First-principles data

isolated Ti adatom on Au(111) under 3% biaxial tensile strain | transition-state theory on r2SCAN+rVV10 (remark: not checked against measurements; the adatom is metastable, as it's lower once it enters or rearranges the surface; functionals disagree on its spin) | rate constant k_hop(25 °C) per path, easiest direction 3.3e+10 s⁻¹ | rate constant k_hop(100 °C) per path, easiest direction 8.7e+10 s⁻¹
Mg_1 on Ir(100) | transition-state theory on RPBE with r2SCAN+rVV10's prefactor (remark: the same calculation in r2SCAN+rVV10 missed its lab check on barriers) | rate constant k_hop(25 °C) per path, easiest direction 410 s⁻¹ | rate constant k_hop(100 °C) per path, easiest direction 44000 s⁻¹ | rate constant k_hop(250 °C) per path, easiest direction 9e+06 s⁻¹ | rate constant k_hop(400 °C) per path, easiest direction 1.7e+08 s⁻¹